Calculated properties

[RPBE//rev-vdW-DF2] Ru(CH2CHCHCH2)(PhEt) adsorbed on Ru(0001) precovered with 5.0 O per nm², 1.59 nm² cell, PhEt: ethylbenzene (remark: the same calculation in rev-vdW-DF2 missed its lab check on clean surfaces; a pose with a barely broken bond is lower; an adsorbed state may be short-lived; a bond is so stretched that an adsorbate may be little more than its pieces): E_ads − E_ads(clean surface), positive if weaker = 1.32 eV
[rev-vdW-DF2] CH₃C(O)CC(CH₃)O on O-precovered Mo(110) (11.4 O/nm²), periodic surface cell of 1.75 square nanometres (remark: this method missed its lab check on clean surfaces; the layer has a lower arrangement that the search missed; the clean surface's cell may differ in width): E_ads − E_ads(clean surface), positive if weaker = 1.37 eV